Simulation summary

HSE06 predicts that V_O near the a-SiO2/a-InGaZnO4 interface (5.6 Å into the a-SiO2 from interface 2) (remark: one site in one model; a metastable level; this method missed its lab check) has a defect level (+1/0) above EV of a-InGaZnO4 of 0.64 eV.